DFT (r2SCAN) gives HfMnAl5 in P4/mmm a states at the Fermi level per eV per atom of its element (Hf 5d) of 0.47, a states at the Fermi level per eV per atom of its element (Mn 3d) of 0.60 and a states at the Fermi level per eV per atom of its element (Al 3p) of 0.13.

DFT (r2SCAN) gives Na3Sr2F7 in I4/mmm a nearest neighbours (Na–F) of 2.08 Å and a nearest neighbours (Sr–F) of 2.30 Å.

DFT (r2SCAN) gives YMgRh2Si2 in P-3m1 a unscreened plasma energy of free electrons of 4.91 eV, a least unscreened plasma energy over polarisations of 4.07 eV, a lowest plasmon of 16.77 eV, a sunlight absorbed by an opaque piece of 47 %, a daylight through a 10 nm film of 31 % and a width of hyperbolic range of 0.00 eV.

DFT (r2SCAN) gives the 189Os Mössbauer spectrum of Sr2Os3B5 in C2 a mean isomer shift against a source of ¹⁸⁹Ir of -0.47 mm/s.

DFT (r2SCAN) gives YFeCoB2 in I-4m2 an interband ε2 (3 eV) of 8.3 and an interband ε2 (5 eV) of 8.8.

DFT (r2SCAN) predicts that RbReCl6 in R-3 has a Curie temperature of 192 K, a mean field temperature of 262 K, a Curie Weiss temperature of 262 K and a magnon bandwidth of 129 meV.

DFT (r2SCAN) gives MnFe2Zn in P4/mmm a formation energy of 0.07 eV per atom.

r2SCAN+rVV10 predicts that Cs3Sc2CrTe6 in C2/m has a net magnetic moment of 0.25 μB per atom.

DFT (r2SCAN) predicts that Tl4CaU3O12 in Im-3m has a formation energy of -2.63 eV per atom.

r2SCAN+rVV10 gives C32H30N4O4 in P-1 a hole mass (at 6° from a) of 15 m_e.

DFT (r2SCAN) predicts that MnAu8Al2 in P-1 has an elastic constant (C11) of 179 GPa, an elastic constant (C12) of 117 GPa, an elastic constant (C13) of 109 GPa, an elastic constant (C22) of 132 GPa, an elastic constant (C23) of 119 GPa and an elastic constant (C33) of 177 GPa.

DFT (r2SCAN) predicts that trinickel boride in Pnma has a states at the Fermi level per eV per atom of its element (Ni 3d) of 0.72 and a states at the Fermi level per eV per atom of its element (B 2p) of 0.19.

DFT (r2SCAN) gives Ti6MnIn2 in P-62m a resistivity times mean free path along worst axis of 104 ×10⁻¹⁶ Ω m².

DFT (r2SCAN) predicts that ZrAlSb2 in Amm2 has an elastic constant (C44) of 35.5 GPa, an elastic constant (C55) of 47.8 GPa and an elastic constant (C66) of 82.5 GPa.

DFT (r2SCAN) gives ScZrS3 in P-6c2 a field gradient Vzz (Sc) of -2.57 ×10²¹ V/m², a field gradient's asymmetry (Sc) of 0.00, a quadrupole coupling size (Sc) of 13.7 MHz, a highest NQR line (Sc) of 2.93 MHz, a field gradient Vzz (Zr) of -9.81 ×10²¹ V/m² and a field gradient's asymmetry (Zr) of 0.00.

r2SCAN+rVV10 gives K2AgNbS4 in Fddd a gap slope with pressure of -18.8 meV/GPa, a theoretical gap slope with log volume of 0.40 eV, a theoretical least direct gap slope with log volume of 0.40 eV and a hydrostatic bulk modulus of 21.0 GPa.

DFT (r2SCAN) gives ScNiPd in C2/m a plasma frequency of 4.04 eV, a rms Fermi velocity of 4.86 ×10⁵ m/s, a resistivity times mean free path of 15.6 ×10⁻¹⁶ Ω m², a lowest plasma frequency of 3.34 eV, a highest plasma frequency of 4.83 eV and a resistivity times mean free path along best axis of 11.1 ×10⁻¹⁶ Ω m².

DFT (r2SCAN) predicts that cubic perovskite CaCoH3 has a field gradient Vzz (Ca) of 0.00 ×10²¹ V/m², a field gradient Vzz (Co) of 0.00 ×10²¹ V/m², a field gradient Vzz (H) of 0.70 ×10²¹ V/m², a field gradient's asymmetry (H) of 0.00, a quadrupole coupling size (H) of 0.048 MHz and a highest NQR line (H) of 0.036 MHz.

DFT (r2SCAN) predicts that BaAg2Ga5 in Immm has an electrons per atom (filled shells, Ba 5p) of 5.9, a band centre from the Fermi level (filled shells, Ba 5p) of -13.69 eV, an electrons per atom (filled shells, Ag 4d) of 9.7, a band centre from the Fermi level (filled shells, Ag 4d) of -5.48 eV, an electrons per atom (filled shells, Ga 4s) of 1.3 and a band centre from the Fermi level (filled shells, Ga 4s) of -5.92 eV.

r2SCAN+rVV10 gives Fr4ICl3 in Cmmm a mean Bader charge (Fr) of 0.85 e, a mean Bader charge (I) of -0.80 e and a mean Bader charge (Cl) of -0.87 e.

DFT (r2SCAN) predicts that DyAgGe in P-62m has an interband ε2 (3 eV) of 22 and an interband ε2 (5 eV) of 7.5.

DFT (r2SCAN) gives U2ScB6C3 in P6/mmm a sizes of spin moments (with spin-orbit coupling, U) of 1.31 μB.

r2SCAN shifted to the HSE06 gap predicts that CuInZrSe2S in Cmcm has a refractive index at long wavelengths of 3.54, an electronic permittivity of 12.5, a refractive index at 589 nm of 4.24, a birefringence at long wavelengths of 0.152, a birefringence at 589 nm of 1.184 and an onset of direct absorption at 1 per μm of 1.06 eV.

DFT (r2SCAN) gives SrCa2WN4 in Pmn21 a theoretical band gap of 3.09 eV.